Simulation summary

crystal & symmetry & case & functional & calculated electronic band gap [eV] \\
\hline
NbHf3C2Si2 & P-3m1, No. 164 & P-3m1 configuration, 0% heteroatomic pairs & WC & 0.00 \\